DFT-r2SCAN run on CuPbF6 [P-3, no. 147] finished: E_f = -1.94 eV atom⁻¹
r2SCAN+D3(BJ) run on As2OS2 [C2/m, no. 12] (remark: doubtful) finished: orientationally averaged effective hole mass (harmonic average) = 0.987 m_0
DFT-PBEsol run on VRuCoAl [P4mm, no. 99], on the lattice of VRuCoGa finished: K_0 = 220 GPa
RPA@r2SCAN run on SrAuO2 [P4/mmm, no. 123] finished: E_f = -1.52 eV atom⁻¹
SCAN0 run on Ra2SH2 [I4/mmm, no. 139] finished: E_onset (α = 10 μm⁻¹) = 4.996 eV, spectral reflectance at 589 nm = 11.71 %, 589 nm refractive index = 2.041, optical extinction coefficient at a wavelength of 589 nm = 0.000, 193 nm refractive index = 2.707, optical extinction coefficient at a wavelength of 193 nm = 0.869
BEEF-vdW run on Ta3PtS4Te4 [R3m, no. 160] finished: DOS within ~0.4 eV of E_F = 0.622 states/eV per atom
r2SCAN+D3(BJ) run on RuO4 [C2/c] finished: atomic volume = 14.6 A^3/atom
rVV10 run on C4H10N2Se4 [P21/c, no. 14] finished: E_f = -0.04 eV atom⁻¹